Computed values

BaIn₂Te₄ (space group Cccm), temperature: 300
functional: r²SCAN
κ_L,c(300 K) from DFT (r2SCAN) + phonon BTE: 0.98 W/mK